Q: What does r²SCAN+rVV10 give for a single O adatom on Au(100) (remark: not checked against measurements)?
A: The E$_{ads}$ (vs. isolated atom, negative = bound) is -2.841 eV.

Q: What does r²SCAN+rVV10 give for H-passivated 4H-SiC(0001), one H on each outermost Si, after 12.2 H per nm² have been taken up (0.98 nm² cell) (remark: a rebuilt layer, which a real surface needn't reach; on the hexagonally stacked one of this polytype's two terraces)?
A: The broken back-bond count per simulation cell is 12.

Q: What does r2SCAN meta-GGA give for the (F$_{\mathrm{O}}$–Y$_{\mathrm{Hf}}$) defect complex in monoclinic hafnium oxide (charge 0, on the O site with 3 Hf at 2.04 to 2.14 Å)?
A: The QTAIM charge of a single O atom 5.0 Å away from the defect centre is -1.34 e.

Q: What does r2SCAN meta-GGA give for an O atom (of a hydroxyl; neighbours Zn at 2.01 Å (which has 4 O), Zn at 2.07 Å (5 O), In at 2.48 Å (5 O); H at 0.978 Å; 0.98 Å from the defect) at interstitial H (charge -1; as a hydroxyl; nearest metals Zn at 2.4 Å, Zn at 2.5 Å, Zn at 2.8 Å, Zn at 2.8 Å and Zn at 2.8 Å) in amorphous InZnO_x (In/Zn = 1/1) (remark: not checked against measurements; a learned potential made the glass; it may ionize in a larger cell; metals trap two of the electrons, and in HSE06 such forms are almost never as stable as charge +1; without the cell's charged background, about 0.2 eV higher per unit of positive charge; with the core hole its sign may differ)?
A: The initial-state contribution to the O 1s binding energy shift from the average over O atoms in the defect-free film is 0.62 eV and the initial-state O 1s core-level shift (CLS) from the same atom's binding energy in the pristine structure is 0.76 eV.

Task: estimate the HSE06 on r²SCAN geometries result for an O atom (bonded to 1 In, 1 Ga and 1 Zn; to 2 In, 1 Ga and 1 Zn without the defect; 2.48 Å from the defect) at an O vacancy holding two H (charge 0; as two H on metals; the missing O was bonded to 4 In; nearest metals In at 2.1 Å, In at 2.2 Å, In at 2.3 Å, In at 2.4 Å and Ga at 3.2 Å) in amorphous phase of In-Ga-Zn-O with 4:1:1 cation stoichiometry (remark: such values missed their lab check; a learned potential made the glass).
Answer: C_Q (e²qQ/h) of ¹⁷O 5.07 MHz

Q: What does r2SCAN meta-GGA give for N$_{\mathrm{i}}$ in c-indium oxide (net spin 2 μB at charge +1 and 1 μB at charge 0)?
A: The mass-weighted displacement ΔQ between charge states +1 and 0 is 2.42 amu^½ Å and the max. atomic displacement, +1/0 is 0.11 Å.

Task: estimate the ωB97M-V//r²SCAN+rVV10 result for SiH3(NMe2) adsorbed on AlN(0001), with OH on three in four of the top Al atoms and H2O on the rest (coverage 1.00 per nm², intact) (remark: not checked against measurements; the slab has an unscreened polarization field; the surface is metastable, as it has a lower form; at best metastable, as a reacted form is lower in r2SCAN+rVV10).
Answer: adsorption energy (negative if bound) -0.56 eV

Task: estimate the LAK on r²SCAN geometries result for an O atom (bonded to 3 Ga; to 4 Ga without the defect; 3.36 Å from the defect) at an O vacancy holding two H (charge 0; as two H on metals; the missing O was bonded to 1 In and 2 Ga; nearest metals Ga at 2.0 Å, In at 2.0 Å, Ga at 2.4 Å, Ga at 3.0 Å and Ga at 3.2 Å) in amorphous InGaO_x (In/Ga = 1/5) (remark: such values missed their lab check; a learned potential made the glass).
Answer: C_Q (e²qQ/h) of ¹⁷O 4.28 MHz

Q: What does r2SCAN meta-GGA give for Fe at the coincidence interface of Ru(0001) with β-Si3N4(0001) (one solute atom per 1.58 nm², matched at 25:3 surface cells, rotated by 30°, Si3N4 strained by 2.6% and 2.6%) (remark: not checked against measurements; an idealized interface, with no sites tried inside the Si3N4; the fracture surfaces are metastable; includes a transfer of charge that parted faces wouldn't have)?
A: The ΔE$_{seg}$^s, bulk Ru substitutional site → Si$_{3}$N$_{4}$ fracture surface (negative if segregation is favored) is -0.26 eV.

Q: What does r2SCAN meta-GGA give for an interstitial Sc in porous organosilicate glass (SiCOH) (methyl:Si ratio 2:3) (charge +1, mean over cells) (remark: not checked against measurements; the glass is a bond-switching model; a lower path may be missing; a saddle is unconfirmed)?
A: The barrier to diffuse 10 Å from its lowest-energy site is 3.07 eV.

Task: estimate the r2SCAN meta-GGA result for the (Y$_{\mathrm{La}}$–H$_{\mathrm{i}}$) defect complex in hexagonal lanthanum oxide (charge -1, Cs symmetry, local vibrational mode: the highest of 4).
Answer: KE(defect H)/KE(mode) 0.95 and vibration angle of the defect's H atom with respect to the c-axis 90 deg

Task: estimate the ωB97M-V/SMD//B3LYP-D4 result for the aqueous cleavage of the Si-N bond of SiF3-NHSiH3 (a cluster model of silicon nitride) by HF (1 further explicit water, etchant at 1 mol/L, associative path) (remark: this method missed its lab check).
Answer: ΔG(INT3, adduct) vs. separated reactants at 25 °C -44.6 kJ/mol and G$_{rel}$ of the product complex (25 °C, reference: infinitely separated reactants) -63.0 kJ/mol

Q: What does ωB97X-D3(BJ) give for the transition state of the gas-phase reaction Hf(MeCp)2(CH3)2 + cyclo[CH2SiH2CH2SiH2] → Hf(CH2SiH2CH2SiH2(cyclo[CHCHCHCHC(CH3)]))(MeCp)(CH3)2 (singlet path; second reactant: a molecular model of a carbosilane ring of two Si; surface modeled: a low-k organosilicate) (remark: another of the model's groups binds in the highest saddle, which may lie too low)?
A: The unsigned imaginary frequency ν$_{i}$ is 194 1/cm, the Hf···H separation in the shorter of the additional bonds joining the reactants is 2.15 Å, the Mayer bond order of the shorter additional Hf-H bond between the two reactants is 0.21, the r(Hf-H) for the longer additional inter-reactant bond is 2.68 Å, the Hf–H Mayer bond order (longer extra bond linking the reactants) is 0.13 and the internuclear distance R(Hf–Si) of the additional bond between the two reactant fragments is 2.95 Å.

Q: What does r²SCAN molecular dynamics give for a knocked-on silicon atom in Si$_{2}$N$_{2}$O (disilicon dinitride oxide) (sinoite structure, axes c < b < a, bonded to 3 N and 1 O, 200-atom cell at 0 K, kicked along [-1 -0.34 0.94], 36° from pointing at a bonded neighbour, on a line that passes 0.9 Å from the N atom 3.8 Å ahead) (remark: not checked against measurements)?
A: The stored energy of the relaxed damage for a recoil energy of 35.7 eV is 16.16 eV.

Task: estimate the LC-ωPBE-D3(BJ)/SMD//B3LYP-D4 result for the aqueous cleavage of the Si-F bond of Si(SiH3)3-F (a cluster model of silicon after a halogen's etch) by water (2 further explicit waters, in pure water, associative path) (remark: this method missed its lab check; the change with temperature is unreliable).
Answer: log10 of the pseudo-first-order Eyring rate constant per bond in s⁻¹ at 80 °C in pure water -1.0 and log10 of the pseudo-first-order Eyring rate constant per bond in s⁻¹ at 160 °C in pure water -0.2

Q: What does rev-vdW-DF2 give for Ir(acac)(CO) adsorbed on the Ir(100) surface (acac: acetylacetonate)?
A: The shortest Ir(adsorbate)–Ir(surface) bond length is 2.59 Å, the nearest surface Ir distance from adsorbate C is 2.16 Å, the nearest surface Ir distance from adsorbate O is 2.00 Å, the longest carbon-carbon bond length in the adsorbate is 1.51 Å, the longest C–O bond in the adsorbed species is 1.38 Å and the Ir–O bond length in the adsorbate is 2.33 Å.

Q: What does HSE06 hybrid DFT give for Ge$_{\mathrm{Mg}}$ in rock-salt magnesium oxide (net spin 0 μB at charge +2 and 1 μB at charge +1) (remark: one charge is never the lowest (negative U); from an extrapolated curve; such values missed their lab check)?
A: The energy released on relaxing charge state +1 from the equilibrium geometry of charge state +2 to its own is 1.88 eV and the Huang-Rhys parameter for charge state +1, from the relaxed geometry of charge state +2 is 26.

Q: What does HISS give for the (S$_{\mathrm{O}}$–V$_{\mathrm{Ga}}$) defect complex in β-gallium oxide (on the Ga site with 4 O neighbours at a mean 1.84 Å and the O site with 3 Ga neighbours at a mean 1.87 Å, net spin 0 μB at charge +3 and 1 μB at charge +2) (remark: it has rearranged away from the named sites; the same atoms are lower as another defect; one charge is never the lowest (negative U); the host also self-traps holes; such barriers missed their lab check, and real ones can be far lower)?
A: The classical hole-capture energy barrier from the crossing of the configuration-coordinate curves, initial charge +2 is 1.12 eV.

Q: What does PBEsol on HSE06 geometries give for a Ga dangling bond (backed by two As and one O) with added Cl (charge 0; 0.2 Å into the GaAs from the interface; nearest its centre are Cl at 1.1 Å, Ga at 1.1 Å and O at 2.4 Å) in a stack of Al$_{2}$O$_{3}$ on the Ga-terminated GaAs(001) surface (remark: atoms' shifts narrowly missed their lab check; one small model of the interface)?
A: The initial-state contribution to the defect-induced O 1s binding-energy shift of an atom 4.0 Å from the defect's center is -0.09 eV, the initial-state contribution to the defect-induced O 1s binding-energy shift of an atom 4.1 Å from the defect's center is -0.12 eV, the initial-state contribution to the defect-induced Ga 2p binding-energy shift of an atom 4.2 Å from the defect's center is 0.10 eV, the initial-state contribution to the defect-induced As 3d binding-energy shift of an atom 4.2 Å from the defect's center is 0.00 eV and the initial-state contribution to the defect-induced Ga 2p binding-energy shift of an atom 4.7 Å from the defect's center is 0.05 eV.

Q: What does DD-r²SCAN give for W$_{\mathrm{C}}$ in C (carbon) in Fd$\bar{3}$m (net spin 1 μB at charge +1 and 2 μB at charge 0) (remark: such values missed their lab check)?
A: The PL band width W(0 K) for electron capture by the +1 state is 0.20 eV and the luminescence band width at 0 K for capture of a hole by the defect with charge 0 is 0.15 eV.

Q: What does r²SCAN+rVV10 give for the reaction P=O + HCl → P(Cl)-OH of one molecule with one P=O bond in phosphosilicate glass with one P to eight Si (modelled as Si32P4O74) (at one 1.45 Å bond picked for a low transition state, with the attacked P bonded to 4 O, and the double bond's O to 1 P) (remark: the glass is a bond-switching model)?
A: The ΔE$_{ZPE}$ (free gas + empty glass → pre-reactive complex) is 0.07 eV and the zero-point energy correction to the reaction energy (relative to the free gas and the empty glass) is 0.16 eV.

Q: What does r2SCAN meta-GGA give for Au on Al's site in GaAl7N8 in Cm (an ordered alloy, on the 2a site with 4 N neighbours at a mean 1.90 Å) (remark: the spin is unsure)?
A: The no. of unpaired e⁻ (charge +2) is 2, the no. of unpaired e⁻ (charge +1) is 3, the no. of unpaired e⁻ (charge 0) is 2, the no. of unpaired e⁻ (charge -1) is 1, the no. of unpaired e⁻ (charge -2) is 0.0 and the Au local moment for q = +2 (PAW sphere) is 0.48 μ_B.

Task: estimate the r²SCAN+rVV10 result for a 6-atom In cluster on α-cristobalite SiO2(101) with 2.4 OSiMe3 and 2.4 OH per nm² (unreacted with the surface) (remark: this method missed its lab check; may include a change of the surface itself).
Answer: energy of the heaped or upright form relative to the flat-lying form -0.61 eV

Task: estimate the r²SCAN+rVV10 result for one Bi atom on substrate-free monolayer 1H-MoTe$_{2}$ with an isolated O_Te point defect in the top Te sublayer (where it lands from above) (remark: this method missed its lab check).
Answer: height above the mid-plane of the sheet 4.06 Å

Q: What does HSE06 on r²SCAN geometries give for the O atom (of those within 4 Å) whose 1s level changes most at an O vacancy (charge +2) in amorphous phase of In-Ga-Zn-O with 1:4:1 cation stoichiometry (remark: such values missed their lab check; a learned potential made the glass; most sites include a lasting rearrangement of the glass)?
A: The site-averaged magnitude of C_Q for ¹⁷O coordinated to 1 Ga and 2 Zn (3 sites) is 4.45 MHz, the site-averaged magnitude of C_Q for ¹⁷O coordinated to 2 In and 2 Ga (3 sites) is 2.84 MHz, the site-averaged magnitude of C_Q for ¹⁷O coordinated to 1 In and 2 Ga (5 sites) is 5.29 MHz and the magnitude of the ¹⁷O quadrupole coupling constant C_Q (e²qQ/h), mean of 3 sites bonded to 1 In, 1 Ga and 1 Zn is 5.73 MHz.

Task: estimate the r2SCAN meta-GGA result for P trapped at a vacancy in Ta in Im-3m (P next to 14 Ta).
Answer: P vibrational energy ħω (lowest of three modes, frozen host lattice) 18 meV, second-lowest of the three local vibrational mode energies of P (host atoms fixed) 18 meV and highest vibrational mode energy ħω of P (host atoms fixed) 18 meV

Task: estimate the r²SCAN+rVV10 result for an interstitial O atom close to the interface of amorphous HfO$_{2}$ with single-layer MoS$_{2}$ (0.1 Å into the monolayer MoS2 from interface 1, bonded to 1 S at charge 0, bonded to 1 H + 1 Hf at charge -2, Fermi level at the VBM of monolayer MoS2, against O2 molecules) (remark: one site in one model; the defect moves or rebonds away from this site; not checked against measurements).
Answer: formation energy (q = -2) 1.48 eV

Task: estimate the r2SCAN meta-GGA result for an extra F atom in amorphous W64B20N16 (in one cell, at the highest saddle of the easiest endless path, with nearby atoms B 1.95, W 2.01, W 2.10 Å away, without zero-point energy) (remark: not checked against measurements; one hop may have a higher saddle; for H in metallic glasses such barriers are mostly above the measured ones; a learned potential made the glass).
Answer: permeation activation energy E$_{P}$ per atom with respect to F$_{2}$ gas 0.60 eV

Task: estimate the r2SCAN meta-GGA result for a Ga atom (bonded to 4 O; 3.26 Å from the defect) at an O vacancy (charge 0; the missing O was bonded to 1 In and 2 Ga; nearest metals Ga at 1.8 Å, In at 1.8 Å, Ga at 2.8 Å, Ga at 3.3 Å and Zn at 3.3 Å) in amorphous In-Ga-Zn oxide (In:Ga:Zn = 1:3:2) (remark: not checked against measurements; a learned potential made the glass; with the core hole its sign may differ).
Answer: initial-state contribution to the Ga 1s binding energy shift from the average over Ga atoms in the defect-free film -0.03 eV and initial-state Ga 1s core-level shift (CLS) from the same atom's binding energy in the pristine structure -0.23 eV

Q: What does PBEsol with spin–orbit coupling + Landauer transport give for nitrogen at a Σ13 (510)[001] symmetrical tilt grain boundary in body-centered cubic tungsten (interstitial, 1.3 solute atoms per nm²) (remark: the same calculation in r2SCAN missed its lab check on pure metals' clean boundaries; may not be converged)?
A: The solute contribution to the specific grain boundary resistance is 0.173 fΩ m², the specific resistance is 1.12 fΩ m², the mean electron reflectivity is 47.6 % and the specific Landauer conductance (per unit area) is 0.4260 ×10¹⁵ S/m².

Task: estimate the DD-PBE0 on HSE06 geometries result for the (Hf$_{\mathrm{Al}}$–Hf$_{\mathrm{Al}}$) defect complex in alpha-alumina in R$\bar{3}$c (charge +1, spin 1/2, about D3 symmetry, nucleus: Al with 6 O at 1.84 to 1.97 Å, 3.27 Å from the atom with the most spin, mean of 6 alike) (remark: the isotropic part lacks core polarization).
Answer: ²⁷Al isotropic hyperfine coupling constant 0.66 MHz and axial part b of the aluminum-27 hyperfine interaction (A∥ = A$_{iso}$ + 2b) 0.30 MHz

Task: estimate the PW6B95-D3(BJ)//ωB97X-D3(BJ) (ωB97X-V for some structures) result for the product complex of the gas-phase ligand exchange NiH(tmeda)Cl + AlH3 → NiH2(tmeda) + AlH2Cl (triplet; tmeda: tetramethylethylenediamine) (remark: not checked against measurements; a ground state's spin is unsure).
Answer: enthalpy at 298 K with respect to the infinitely separated reactants -160.3 kJ/mol